{"formula": "cobalt copper silicide (CoCuSi2)", "sg": "Pmc21", "case": "(010) surface, thickness t = 5.6 Å", "xc": "DFT-r2SCAN", "work function Φ [eV]": 4.05}
{"formula": "beta-plumbous oxide", "case": "nanosheet, number of layers: 1", "xc": "r2SCAN+rVV10", "average nearest-neighbor distance ⟨dNN⟩ [angstrom]": 2.214, "out-of-plane distance between the outermost atoms [angstrom]": 2.721, "lattice parameter along the a axis [angstrom]": 4.695, "unit cell dimension b [angstrom]": 5.557}
{"formula": "CsGeBr2Cl", "sg": "Cm", "case": "(010) surface, 16.0 Å film", "xc": "DFT-PBE", "surface formation energy [J/m²]": 0.06}
{"formula": "insoluble anhydrite (anhydrous calcium sulfate)", "xc": "SevenNet-0 (machine-learned potential)", "formation energy per atom [eV atom⁻¹]": -2.24, "lab value": "formation enthalpy -1434.1 kJ/mol (298 K, insoluble form)"}
{"formula": "SnSSe", "sg": "P3m1", "case": "Sb incorporated on the Se sublattice, -1.2% (0001) epitaxial strain, dopant fraction 1/9", "xc": "HSEsol", "calculated E_gap (HOMO-LUMO) [eV]": 0.107, "maximum local spin moment [μ_B]": 0.215}
{"formula": "(10-10)-oriented NiAs-type magnesium telluride surface", "case": "thickness t = 11.0 Å", "xc": "DFT (LDA)", "electron affinity χ [eV]": 4.48}
{"formula": "ordered Si0.625Ge0.375", "sg": "P-43m", "case": "In incorporated on the Si sublattice (next to 4 Si), 20% In-doped", "xc": "DFT-r2SCAN", "lattice parameter along the a axis [angstrom]": 5.669, "⟨d⟩ from the doped site to its 4 NNs [angstrom]": 2.540, "volume change per atom [%]": 8.529}
{"formula": "(11-20)-oriented HfSrCO surface", "sg": "R3m", "case": "thickness t = 6.9 Å", "xc": "DFT-PBE", "calculated band gap [eV]": 0.81}
{"formula": "Mo3SSe5", "sg": "Cm", "case": "nanosheet, number of layers: 1", "xc": "optB88-vdW", "remark": "doubtful", "ionization potential (IP) [eV]": 5.38}
{"formula": "(010)-oriented strontium difluoride surface", "sg": "Pnma", "case": "thickness t = 5.7 Å", "xc": "DFT (LDA)", "ionization potential (IP) [eV]": 7.76, "lab value": "SrF2 (Fm-3m): ionisation energy 10.96 eV (printed as work function, counted from valence band top)"}
{"formula": "lead zirconate titanate 50/50", "sg": "I4mm", "case": "F incorporated on the O sublattice (site 2 of 3), 16.7% F-doped", "xc": "DFT-PBEsol", "remark": "doubtful: the moment doesn't fit the electron count, so bands are partly filled on this k-mesh", "calculated widest gap in the density of states around EF [eV]": 2.744, "calculated E_gap (HOMO-LUMO) [eV]": 0.000}
{"formula": "RhBi intermetallic", "case": "(10-10)-oriented film, ~7 Å thick, outermost Bi replaced by Mg", "xc": "DFT-PBEsol", "remark": "doubtful", "density of states within about 0.2 eV of the Fermi energy [states/eV per atom]": 0.595}